Relaxed structures from a DFT study of these cases:
- F on N's site with added H near the interface of Al2O3 on GaN(0001)
- F on N's site near the interface of Al2O3 on GaN(0001)

They can include metastable forms and reference structures, such as a clean host or a free molecule. Learned potentials proposed many of the starting structures, and made any amorphous part.

A periodic cell (Al52FGa75H5N74O79, charge +1), relaxed in r2SCAN:
286
Lattice="11.4785 0 0 -0.4415 11.47 0 -0.3313 -0.3754 23.6772" pbc="T T T"
N 7.873 5.5 0.034
N 0.803 10.095 0.031
N 8.756 2.463 0.106
N 2.537 4.009 0.077
N 10.966 4.792 0.127
N 6.978 8.559 0.145
N 6.559 0.181 0.223
N 0.346 1.691 0.181
N 4.765 6.269 0.153
N 3.921 9.374 0.18
N 1.697 7.069 0.251
N 10.053 7.837 0.286
N 9.168 10.895 0.284
Ga 5.175 1.486 0.659
Ga 2.17 2.19 0.677
Ga 7.371 3.74 0.664
Ga 4.335 4.47 0.719
Ga 2.555 10.631 0.729
Ga 8.317 0.741 0.846
Ga 10.488 3.012 0.759
Ga 1.238 5.248 0.791
Ga 9.585 6.011 0.793
Ga 6.572 6.756 0.756
Ga 3.504 7.581 0.791
Ga 0.348 8.368 0.815
Ga 5.688 9.838 0.807
Ga 10.978 11.343 0.793
Ga 8.696 9.091 0.88
N 5.204 1.444 2.655
N 2.126 2.189 2.65
N 10.524 2.979 2.718
N 7.423 3.732 2.67
N 4.346 4.49 2.681
N 9.627 6.024 2.75
N 6.554 6.794 2.718
N 3.471 7.575 2.733
N 5.676 9.869 2.746
N 2.551 10.626 2.697
N 10.97 11.385 2.741
N 8.311 0.706 2.777
N 1.253 5.271 2.753
N 0.36 8.347 2.753
N 8.741 9.1 2.807
Ga 3.453 0.935 3.326
Ga 5.671 3.213 3.316
Ga 2.599 3.953 3.284
Ga 4.791 6.27 3.321
Ga 1.7 7.087 3.329
Ga 3.897 9.379 3.335
Ga 6.533 0.196 3.356
Ga 0.37 1.704 3.357
Ga 8.752 2.494 3.373
Ga 10.944 4.755 3.357
Ga 7.854 5.502 3.351
Ga 10.07 7.811 3.385
Ga 6.972 8.575 3.39
Ga 0.808 10.122 3.398
Ga 9.197 10.894 3.394
N 2.605 3.947 5.245
N 6.55 0.197 5.309
N 3.444 0.932 5.295
N 0.363 1.705 5.327
N 8.784 2.489 5.337
N 5.679 3.216 5.282
N 7.867 5.516 5.305
N 4.789 6.276 5.279
N 1.704 7.087 5.295
N 10.073 7.81 5.342
N 6.979 8.592 5.336
N 3.898 9.385 5.285
N 9.205 10.893 5.346
N 10.976 4.772 5.353
N 0.794 10.102 5.352
Ga 1.307 5.268 5.654
Ga 5.208 1.446 5.939
Ga 2.127 2.193 5.948
Ga 4.361 4.489 5.904
Ga 6.552 6.799 5.939
Ga 3.496 7.589 5.851
Ga 5.661 9.889 5.941
Ga -0.072 -0.079 6.002
Ga 8.316 0.7 5.963
Ga 10.544 2.987 6.012
Ga 7.434 3.739 5.954
Ga 9.611 6.035 5.983
Ga 0.352 8.315 5.987
Ga 8.752 9.107 5.959
Ga 2.559 10.625 5.959
F 1.984 5.339 7.518
N 3.61 7.655 7.798
N 8.318 0.701 7.918
N 5.181 1.44 7.892
N 2.107 2.207 7.923
N 7.444 3.732 7.909
N 4.414 4.479 7.861
N 9.495 6.048 7.923
N 6.524 6.833 7.885
N 0.302 8.29 7.948
N 8.726 9.137 7.912
N 5.654 9.92 7.89
N 2.525 10.617 7.914
N -0.059 -0.084 7.963
N 10.563 3.028 7.985
H 2.65 7.489 8.07
Ga 5.701 3.196 8.519
Ga 4.793 6.279 8.489
Ga 6.955 8.633 8.517
Ga 3.908 9.43 8.542
Ga 6.539 0.22 8.561
Ga 3.434 0.904 8.58
Ga 8.771 2.47 8.568
Ga 2.783 3.84 8.595
Ga 7.781 5.53 8.577
Ga 9.939 7.821 8.585
Ga 0.791 10.057 8.63
Ga 9.199 10.904 8.59
Ga 0.352 1.689 8.656
Ga 10.805 4.832 8.733
Ga 0.881 6.694 8.858
N 5.613 3.243 10.444
N 4.742 6.317 10.402
N 6.962 8.668 10.448
N 6.467 0.244 10.506
N 3.385 0.914 10.533
N 8.715 2.43 10.502
N 2.576 3.971 10.498
N 7.763 5.533 10.541
N 10.039 7.739 10.55
N 3.833 9.366 10.468
N 9.201 10.879 10.534
N 0.325 1.625 10.646
N 1.635 6.992 10.636
N 0.783 9.999 10.589
N 10.773 4.697 10.724
Ga 7.377 3.711 11.074
Ga 4.373 4.56 11.093
Ga 1.158 5.155 11.077
Ga 6.47 6.879 11.084
Ga 3.443 7.58 11.071
Ga 8.743 9.109 11.112
Ga 5.608 9.922 11.081
Ga 8.254 0.651 11.2
Ga 5.13 1.511 11.186
Ga 2.103 2.181 11.221
Ga 10.431 2.876 11.227
Ga 2.521 10.597 11.213
Ga 9.47 6.018 11.344
Ga 0.294 8.247 11.326
Ga -0.529 11.254 11.314
H 8.281 0.574 12.731
O 6.544 7.416 12.838
O 7.304 3.356 12.89
O 4.763 4.784 12.922
O 1.136 4.986 12.898
O 3.85 7.511 12.874
O 9.051 8.955 12.934
O 5.285 10.022 12.886
O 4.753 1.942 12.958
O 1.829 2.425 13.046
O -0.271 10.68 13.102
O 2.524 10.827 13.082
O 10.387 2.943 13.154
O 8.973 6.139 13.177
O 0.19 7.824 13.196
Al 8.096 7.685 13.687
Al 5.595 3.306 13.765
Al 0.505 3.553 13.833
Al 5.254 8.41 13.816
Al 8.701 2.901 13.934
Al 4.013 6.081 13.918
Al 0.833 6.358 13.973
Al 4.117 10.933 13.97
Al 10.539 9.182 14.111
Al 1.111 11.113 14.308
Al 2.868 2.374 14.51
O 8.646 1.321 14.771
O -0.303 5.224 14.85
O 2.426 6.204 14.779
Al 9.319 5.75 14.948
O 6.942 8.639 14.867
O 5.545 0.478 15.023
O 4.125 3.588 14.998
O 4.215 9.439 14.982
O 5.064 6.88 15.058
O 9.633 7.639 15.124
O 3.078 0.707 15.191
O 0.424 0.767 15.19
O 6.658 2.977 15.235
O 8.96 4.031 15.21
O 0.694 9.603 15.238
O 9.426 10.25 15.233
Al 10.146 0.505 15.382
O 1.389 3.115 15.366
Al 7.027 1.172 15.614
O 7.507 5.954 15.671
Al 7.943 9.651 15.963
Al 6.48 7.331 16.137
Al 7.446 4.23 16.309
Al 4.512 0.843 16.515
Al 2.419 6.503 16.524
Al 0.633 1.979 16.647
O 7.246 11.102 16.586
Al 4.329 3.963 16.73
Al -0.17 5.09 16.656
Al 4.06 9.171 16.675
O 10.33 1.464 16.843
O 0.733 6.534 16.891
O 2.586 8.223 16.865
Al 0.964 9.084 16.899
O 9.715 5.842 16.973
Al 9.602 7.628 17.046
O 7.95 8.282 17.099
O 6.146 1.456 17.226
O 3.803 2.365 17.277
O 5.907 4.526 17.373
O 3.217 5.215 17.422
O 5.313 8.062 17.357
O 10.753 8.918 17.448
O 0.013 3.573 17.509
O 3.98 10.763 17.475
O 8.498 3.83 17.787
Al 9.552 2.468 18.035
Al 7.141 0.384 18.102
O 1.514 1.4 18.129
O 1.552 9.858 18.476
Al 9.054 5.371 18.709
O 8.494 1.2 18.771
Al 3.291 2.321 18.968
O 9.69 7.233 19.018
Al 5.071 7.685 19.073
Al 10.27 9.319 19.132
Al 1.534 -0.019 19.212
Al 5.887 4.641 19.202
O 5.906 10.805 19.268
O -0.628 11.032 19.32
Al 0.311 3.479 19.387
O 2.136 3.681 19.362
O 10.708 4.971 19.447
Al 2.924 5.326 19.378
O 4.645 6.017 19.43
O 3.748 8.821 19.438
O 8.682 10.137 19.362
Al 4.095 10.661 19.371
O 10.564 2.21 19.503
O 1.671 6.649 19.455
O 3.395 0.609 19.609
Al 9.865 0.513 19.685
O 4.805 3.271 19.668
O 7.528 5.217 19.709
Al 1.944 8.452 19.652
Al -0.196 6.676 19.82
O 6.504 8.099 19.937
Al 7.115 9.694 19.868
O 0.116 8.51 20.085
O 1.585 -0.276 21.142
O 6.741 2.087 21.335
O 0.536 3.628 21.315
O 3.041 5.147 21.305
O 3.986 10.631 21.329
O 9.333 0.637 21.419
Al 5.246 2.937 21.544
O 5.809 4.769 21.527
O 2.043 8.652 21.475
O 3.41 2.292 21.557
O 8.968 3.864 21.579
Al 7.605 5.134 21.643
O 10.791 6.323 21.562
O 7.245 9.764 21.639
Al 3.171 0.464 21.67
O 8.026 6.922 21.725
O 4.838 7.649 21.741
O 10.029 9.268 21.74
Al 0.48 9.597 21.761
Al 8.356 2.138 21.892
Al 2.238 3.648 21.857
Al 10.612 4.526 21.917
Al 6.639 8.074 21.883
Al 4.485 5.902 21.965
Al 3.672 9.01 21.999
Al 9.632 7.531 22.136
Al 8.769 10.484 22.14
H -0.017 1.291 22.837
H 6.267 -0.219 22.878
H 1.359 6.715 22.907
N 3.107 0.513 23.645
N 5.279 2.863 23.639

A periodic cell (Al52FGa75H5N74O79, charge +1), relaxed in r2SCAN:
286
Lattice="11.4785 0 0 -0.4415 11.47 0 -0.3313 -0.3754 23.6772" pbc="T T T"
N 7.857 5.495 0.027
N 0.796 10.085 0.036
N 0.335 1.676 0.149
N 8.737 2.451 0.089
N 2.531 3.998 0.076
N 10.952 4.785 0.112
N 4.756 6.268 0.145
N 6.967 8.554 0.145
N 6.544 0.166 0.222
N 3.911 9.359 0.184
N 1.685 7.057 0.274
N 10.045 7.839 0.286
N 9.155 10.889 0.277
Ga 2.159 2.166 0.647
Ga 5.167 1.477 0.654
Ga 10.473 2.992 0.723
Ga 7.363 3.733 0.655
Ga 4.339 4.465 0.701
Ga 2.551 10.619 0.729
Ga 8.301 0.731 0.839
Ga 1.222 5.225 0.772
Ga 9.567 6.01 0.769
Ga 6.56 6.751 0.755
Ga 3.5 7.571 0.792
Ga 0.333 8.365 0.816
Ga 5.675 9.827 0.816
Ga 10.964 11.337 0.783
Ga 8.681 9.089 0.875
N 2.116 2.152 2.614
N 5.194 1.434 2.65
N 10.504 2.948 2.677
N 7.417 3.725 2.663
N 4.358 4.487 2.657
N 9.597 6.029 2.72
N 6.532 6.79 2.72
N 2.546 10.604 2.699
N 10.956 11.373 2.731
N 8.291 0.69 2.77
N 1.234 5.24 2.772
N 3.444 7.552 2.761
N 0.352 8.328 2.781
N 8.723 9.095 2.801
N 5.65 9.851 2.757
Ga 2.628 3.899 3.221
Ga 1.677 7.05 3.238
Ga 3.448 0.915 3.324
Ga 0.36 1.696 3.344
Ga 5.669 3.2 3.314
Ga 10.874 4.726 3.299
Ga 7.834 5.497 3.349
Ga 4.781 6.256 3.342
Ga 6.516 0.18 3.363
Ga 8.736 2.475 3.366
Ga 10.039 7.804 3.38
Ga 6.957 8.568 3.401
Ga 3.879 9.359 3.368
Ga 0.801 10.129 3.394
Ga 9.181 10.887 3.395
N 2.651 3.875 5.152
N 6.533 0.176 5.313
N 3.448 0.902 5.286
N 0.361 1.719 5.311
N 8.764 2.473 5.327
N 5.674 3.211 5.278
N 10.893 4.739 5.257
N 7.859 5.519 5.302
N 4.772 6.272 5.298
N 10.04 7.818 5.327
N 6.958 8.585 5.343
N 3.871 9.345 5.32
N 0.784 10.131 5.335
N 9.191 10.889 5.342
Ga 1.242 5.061 5.477
N 1.653 7.005 5.465
Ga 5.203 1.438 5.946
Ga 4.348 4.475 5.901
Ga 11.385 -0.05 6.002
Ga 8.297 0.692 5.971
Ga 2.137 2.157 5.961
Ga 10.516 2.976 6.016
Ga 7.428 3.737 5.952
Ga 9.61 6.037 5.975
Ga 6.546 6.79 5.959
Ga 3.534 7.579 5.987
Ga 0.239 8.427 6.014
Ga 8.72 9.111 5.982
Ga 5.641 9.876 5.97
Ga 2.553 10.616 5.987
H 1.589 6.842 6.487
F 1.447 4.619 7.323
N 4.338 4.494 7.848
N 8.304 0.707 7.919
N 5.186 1.447 7.891
N 2.137 2.127 7.928
N 7.433 3.754 7.898
N 9.572 6.069 7.911
N 6.505 6.82 7.897
N 3.33 7.52 7.92
N 0.298 8.382 7.944
N 8.734 9.124 7.925
N 5.603 9.877 7.91
N 2.53 10.602 7.925
N -0.084 -0.047 7.951
N 10.569 3.071 7.974
Ga 5.678 3.222 8.508
Ga 4.727 6.3 8.507
Ga 6.955 8.624 8.527
Ga 6.522 0.204 8.562
Ga 3.454 0.876 8.6
Ga 0.351 1.716 8.643
Ga 8.78 2.498 8.556
Ga 2.727 3.812 8.588
Ga 7.825 5.545 8.57
Ga 10.03 7.831 8.606
Ga 3.828 9.319 8.56
Ga 0.776 10.121 8.636
Ga 9.189 10.908 8.59
Ga 10.965 4.942 8.679
Ga 1.466 6.968 8.723
N 5.628 3.269 10.429
N 4.762 6.336 10.423
N 6.485 0.261 10.504
N 3.401 0.934 10.548
N 8.736 2.468 10.487
N 2.587 3.989 10.495
N 7.8 5.554 10.528
N 6.978 8.68 10.454
N 3.848 9.387 10.491
N 9.21 10.906 10.534
N 0.34 1.661 10.636
N 10.835 4.765 10.648
N 10.057 7.778 10.558
N 0.79 10.05 10.592
N 1.689 7.089 10.689
Ga 1.202 5.25 11.013
Ga 7.392 3.737 11.063
Ga 4.381 4.575 11.088
Ga 6.497 6.886 11.084
Ga 3.484 7.612 11.128
Ga 8.758 9.133 11.112
Ga 5.626 9.937 11.07
Ga 8.273 0.687 11.185
Ga 5.15 1.532 11.178
Ga 2.116 2.212 11.227
Ga 10.462 2.944 11.174
Ga 2.532 10.621 11.226
Ga -0.08 -0.174 11.315
Ga 9.51 6.049 11.316
Ga 0.314 8.283 11.315
H 8.3 0.632 12.718
O 6.583 7.406 12.844
O 4.795 1.957 12.944
O 7.317 3.388 12.883
O 4.771 4.794 12.92
O 1.13 5.031 12.852
O 3.896 7.523 12.917
O 9.066 8.986 12.939
O 5.336 10.01 12.885
O 1.836 2.462 13.057
O 10.393 2.997 13.109
O -0.253 10.724 13.105
O 2.556 10.85 13.104
O 9.011 6.151 13.159
O 0.198 7.872 13.207
Al 8.135 7.695 13.683
Al 5.604 3.324 13.753
Al 0.505 3.605 13.802
Al 5.3 8.395 13.823
Al 8.722 2.914 13.903
Al 4.028 6.076 13.938
Al 0.842 6.389 13.944
Al 4.168 10.902 13.945
Al 10.562 9.219 14.097
Al 1.13 11.161 14.319
Al 2.836 2.422 14.545
O 8.645 1.341 14.763
O -0.295 5.25 14.828
O 2.427 6.214 14.776
Al 9.332 5.751 14.93
O 6.961 8.633 14.873
O 5.525 0.487 15.015
O 4.115 3.622 14.998
O 4.251 9.432 14.982
O 5.085 6.861 15.082
O 9.634 7.64 15.121
O 0.411 0.807 15.18
O 3.033 0.764 15.231
O 6.647 2.991 15.234
O 8.975 4.029 15.2
O 0.711 9.653 15.248
O 9.438 10.259 15.239
Al 10.139 0.517 15.377
O 1.353 3.168 15.374
Al 7.015 1.184 15.599
O 7.529 5.953 15.675
Al 7.955 9.653 15.963
Al 6.499 7.327 16.144
Al 7.458 4.232 16.301
Al 4.491 0.852 16.502
Al 2.418 6.503 16.522
Al 0.618 1.988 16.643
Al -0.159 5.069 16.63
O 7.241 11.107 16.569
Al 4.343 3.978 16.729
Al 4.067 9.168 16.669
O 10.322 1.448 16.856
O 0.746 6.495 16.921
O 2.582 8.228 16.86
Al 0.978 9.12 16.899
O 9.733 5.834 16.977
Al 9.616 7.62 17.031
O 7.966 8.286 17.106
O 6.135 1.456 17.214
O 3.803 2.383 17.274
O 5.917 4.537 17.376
O 3.23 5.227 17.43
O 5.323 8.066 17.362
O 10.771 8.905 17.445
O -0.018 3.566 17.522
O 3.969 10.765 17.465
O 8.496 3.829 17.786
Al 9.549 2.467 18.037
Al 7.132 0.384 18.087
O 1.51 1.412 18.132
O 1.558 9.869 18.485
Al 9.058 5.369 18.704
O 8.483 1.197 18.77
Al 3.278 2.324 18.956
O 9.698 7.23 19.021
Al 5.069 7.684 19.072
Al 10.268 9.31 19.122
Al 1.527 -0.012 19.213
Al 5.886 4.642 19.2
O 5.901 10.8 19.254
O -0.632 11.028 19.31
Al 0.303 3.47 19.389
O 2.126 3.685 19.363
Al 2.921 5.327 19.372
O 4.643 6.019 19.447
O 3.745 8.819 19.438
O 8.681 10.13 19.364
Al 4.088 10.661 19.357
O 10.554 2.201 19.511
O 10.694 4.959 19.488
O 1.671 6.65 19.468
O 3.391 0.613 19.608
Al 9.857 0.504 19.675
O 4.794 3.277 19.665
O 7.528 5.218 19.708
Al 1.942 8.453 19.652
Al -0.192 6.674 19.82
O 6.502 8.096 19.939
Al 7.109 9.692 19.86
O 0.115 8.515 20.087
O 1.577 -0.276 21.142
O 6.728 2.078 21.318
O 0.532 3.612 21.32
O 3.033 5.144 21.307
O 3.984 10.627 21.325
O 9.324 0.632 21.411
Al 5.237 2.933 21.53
O 5.803 4.765 21.526
O 2.039 8.652 21.479
O 3.404 2.288 21.559
O 8.955 3.859 21.578
Al 7.598 5.133 21.635
O 10.799 6.332 21.571
O 7.236 9.763 21.634
Al 3.17 0.458 21.658
O 8.024 6.921 21.729
O 4.834 7.649 21.742
O 10.025 9.269 21.743
Al 2.233 3.642 21.849
Al 0.474 9.593 21.755
Al 8.342 2.13 21.873
Al 10.603 4.526 21.886
Al 4.48 5.902 21.949
Al 6.635 8.073 21.878
Al 3.669 9.008 21.998
Al 9.63 7.534 22.131
Al 8.76 10.481 22.132
H -0.028 1.266 22.805
H 6.252 -0.242 22.878
H 1.345 6.708 22.929
N 3.104 0.496 23.634
N 5.274 2.852 23.629

A periodic cell (Al52FGa75H5N74O79, charge +3), relaxed in HSE06:
286
Lattice="11.4785 0 0 -0.4415 11.47 0 -0.3313 -0.3754 23.6772" pbc="T T T"
N 7.856 5.506 0.049
N 0.795 10.097 0.043
N 8.739 2.464 0.118
N 2.528 4.012 0.088
N 10.955 4.795 0.137
N 6.541 0.181 0.239
N 0.339 1.693 0.192
N 4.75 6.274 0.171
N 6.961 8.562 0.157
N 3.905 9.374 0.187
N 1.686 7.069 0.271
N 10.042 7.842 0.295
N 9.155 10.897 0.289
Ga 5.163 1.49 0.664
Ga 2.162 2.195 0.682
Ga 10.475 3.01 0.749
Ga 7.357 3.745 0.664
Ga 4.321 4.478 0.734
Ga 2.547 10.634 0.733
Ga 8.301 0.738 0.846
Ga 1.227 5.249 0.794
Ga 9.57 6.016 0.784
Ga 6.556 6.761 0.763
Ga 3.491 7.586 0.803
Ga 0.338 8.37 0.816
Ga 5.67 9.838 0.816
Ga 10.966 11.344 0.787
Ga 8.682 9.094 0.876
N 5.195 1.452 2.671
N 2.124 2.2 2.669
N 10.509 2.973 2.715
N 7.407 3.739 2.683
N 4.33 4.501 2.713
N 9.612 6.032 2.748
N 6.537 6.801 2.737
N 2.552 10.63 2.713
N 10.962 11.385 2.74
N 8.296 0.701 2.783
N 1.24 5.273 2.779
N 3.457 7.578 2.754
N 0.357 8.348 2.763
N 8.73 9.102 2.809
N 5.659 9.869 2.764
Ga 3.449 0.939 3.33
Ga 0.363 1.703 3.336
Ga 5.657 3.22 3.32
Ga 2.587 3.96 3.296
Ga 10.917 4.75 3.319
Ga 7.842 5.511 3.343
Ga 4.776 6.284 3.342
Ga 1.693 7.092 3.332
Ga 6.518 0.196 3.356
Ga 8.733 2.49 3.353
Ga 10.063 7.818 3.367
Ga 6.964 8.583 3.391
Ga 3.887 9.373 3.358
Ga 0.805 10.129 3.383
Ga 9.188 10.894 3.382
N 6.533 0.196 5.322
N 3.442 0.944 5.313
N 0.367 1.704 5.312
N 8.762 2.481 5.328
N 5.661 3.232 5.305
N 2.578 3.976 5.311
N 10.945 4.754 5.326
N 7.865 5.532 5.313
N 4.773 6.296 5.317
N 1.69 7.07 5.334
N 10.082 7.816 5.334
N 6.981 8.602 5.348
N 3.889 9.364 5.328
N 0.801 10.112 5.342
N 9.204 10.89 5.344
Ga 1.248 5.268 5.583
Ga 8.307 0.687 5.938
Ga 5.206 1.455 5.943
Ga 2.116 2.198 5.949
Ga 10.528 2.961 5.948
Ga 7.429 3.751 5.927
Ga 4.349 4.511 5.911
Ga 9.622 6.045 5.933
Ga 6.547 6.814 5.931
Ga 3.466 7.581 5.935
Ga 5.657 9.887 5.949
Ga -0.07 -0.075 5.968
Ga 0.351 8.338 5.96
Ga 8.76 9.102 5.952
Ga 2.561 10.629 5.951
N -0.046 -0.075 7.937
N 8.322 0.674 7.907
N 5.19 1.462 7.923
N 2.107 2.212 7.931
N 10.562 2.967 7.926
N 7.455 3.764 7.893
N 4.343 4.523 7.879
N 9.641 6.041 7.9
N 6.552 6.84 7.889
N 3.458 7.581 7.904
N 0.365 8.313 7.929
N 8.793 9.091 7.913
N 5.663 9.912 7.916
N 2.548 10.618 7.914
F 1.263 5.272 8.068
Ga 3.437 0.905 8.543
Ga 8.756 2.445 8.508
Ga 5.7 3.235 8.502
Ga 7.844 5.57 8.529
Ga 4.803 6.314 8.508
Ga 7.005 8.642 8.512
Ga 3.913 9.399 8.542
Ga 9.227 10.876 8.547
Ga 6.548 0.226 8.561
Ga 0.364 1.673 8.647
Ga 2.774 3.819 8.641
Ga 10.083 7.806 8.593
Ga 0.799 10.113 8.608
Ga 10.688 4.693 8.674
Ga 1.759 7.294 8.669
N 8.793 2.486 10.441
N 5.738 3.333 10.422
N 4.82 6.324 10.428
N 7.015 8.704 10.444
N 6.607 0.274 10.536
N 3.213 0.865 10.501
N 2.644 3.975 10.536
N 7.882 5.617 10.495
N 10.106 7.765 10.537
N 3.89 9.398 10.486
N 9.298 10.863 10.49
N 0.354 1.644 10.638
N 10.909 4.758 10.562
N 1.736 7.041 10.566
N 0.812 9.988 10.57
H 4.11 1.063 10.908
Ga 7.521 3.84 11.004
Ga 1.26 5.231 11.027
Ga 8.46 0.659 11.142
Ga 4.443 4.568 11.123
Ga 6.548 6.917 11.079
Ga 3.551 7.603 11.109
Ga 8.802 9.113 11.101
Ga 5.67 9.948 11.098
Ga 10.502 2.93 11.18
Ga 2.088 2.235 11.284
Ga 9.577 6.077 11.32
Ga 0.344 8.24 11.297
Ga 2.515 10.536 11.253
Ga -0.467 11.259 11.314
Ga 5.905 1.757 11.472
H 8.465 0.653 12.684
O 7.27 3.182 12.754
O 1.074 5.054 12.835
O 6.613 7.411 12.836
O 4.814 1.951 12.873
O 3.906 7.534 12.896
O 9.099 8.963 12.917
O 5.348 10.016 12.895
O 4.764 4.781 12.966
O 1.816 2.496 13.096
O 10.364 3.019 13.076
O 9.033 6.129 13.135
O -0.225 10.709 13.094
O 2.561 10.836 13.103
O 0.239 7.85 13.169
Al 8.164 7.689 13.696
Al 5.495 3.304 13.829
Al 0.448 3.64 13.832
Al 5.334 8.397 13.84
Al 8.675 2.874 13.885
Al 4.034 6.111 13.938
Al 0.834 6.387 13.981
Al 4.156 10.87 13.964
Al 10.571 9.212 14.104
Al 1.116 11.145 14.349
Al 2.717 2.405 14.649
O 8.617 1.308 14.732
O -0.301 5.212 14.82
O 2.44 6.196 14.76
Al 9.326 5.738 14.943
O 6.976 8.635 14.858
O 5.483 0.516 14.99
O 4.07 3.536 15.03
O 4.271 9.422 14.994
O 8.933 4.021 15.142
O 5.103 6.881 15.06
O 9.638 7.629 15.093
O 2.99 0.738 15.238
O 0.386 0.794 15.192
O 6.652 2.993 15.179
O 0.686 9.621 15.239
O 9.429 10.255 15.217
Al 10.115 0.509 15.384
O 1.272 3.17 15.404
Al 6.997 1.161 15.591
O 7.521 5.953 15.655
Al 7.959 9.649 15.962
Al 6.51 7.335 16.149
Al 7.442 4.234 16.289
Al 4.474 0.846 16.519
Al 2.419 6.504 16.517
Al -0.156 5.063 16.642
O 7.226 11.1 16.55
Al 0.562 1.976 16.687
Al 4.067 9.162 16.688
O 10.272 1.469 16.84
Al 4.314 3.952 16.766
O 0.728 6.526 16.822
O 2.579 8.227 16.837
O 9.727 5.817 16.933
Al 0.959 9.088 16.901
Al 9.613 7.603 17.047
O 7.964 8.271 17.081
O 6.132 1.453 17.186
O 3.778 2.358 17.305
O 5.901 4.514 17.361
O 3.202 5.213 17.415
O 5.322 8.054 17.362
O 10.747 8.908 17.439
O -0.031 3.567 17.537
O 3.967 10.763 17.464
O 8.485 3.835 17.76
Al 7.118 0.376 18.079
O 1.465 1.398 18.137
Al 9.518 2.468 18.052
O 1.531 9.855 18.476
Al 9.05 5.359 18.705
O 8.465 1.188 18.766
Al 3.293 2.331 19.011
O 9.683 7.197 18.98
Al 5.058 7.686 19.082
Al 10.266 9.334 19.12
Al 1.515 -0.018 19.217
Al 5.879 4.646 19.202
O 5.887 10.803 19.252
O -0.649 11.038 19.322
Al 0.29 3.467 19.406
O 2.12 3.683 19.373
Al 2.908 5.33 19.391
O 4.632 6.015 19.419
O 1.647 6.649 19.438
O 3.726 8.819 19.423
O 8.668 10.127 19.365
Al 4.074 10.657 19.372
O 10.527 2.207 19.514
O 10.689 4.96 19.467
O 3.373 0.606 19.605
Al 9.837 0.509 19.692
O 4.799 3.28 19.672
O 7.522 5.204 19.706
Al 1.92 8.451 19.655
Al -0.218 6.669 19.824
O 6.483 8.112 19.949
Al 7.096 9.705 19.88
O 0.087 8.503 20.08
O 1.569 -0.278 21.144
O 0.523 3.625 21.327
O 3.031 5.151 21.311
O 3.962 10.626 21.324
O 9.305 0.636 21.423
O 6.725 2.103 21.355
O 3.398 2.293 21.549
O 5.795 4.779 21.537
O 2.021 8.65 21.473
Al 5.235 2.951 21.557
O 8.953 3.868 21.599
Al 7.592 5.136 21.647
O 10.771 6.327 21.566
O 7.232 9.766 21.648
Al 3.154 0.46 21.672
O 8.01 6.925 21.732
O 4.819 7.649 21.747
O 10.021 9.271 21.755
Al 0.464 9.599 21.767
Al 8.338 2.142 21.902
Al 2.227 3.651 21.861
Al 10.597 4.53 21.917
Al 6.623 8.076 21.889
Al 4.472 5.904 21.98
Al 3.649 9.008 22.002
Al 9.616 7.535 22.143
Al 8.756 10.483 22.144
H -0.014 1.294 22.85
H 6.248 -0.225 22.896
H 1.35 6.714 22.929
N 3.096 0.518 23.654
N 5.261 2.871 23.66
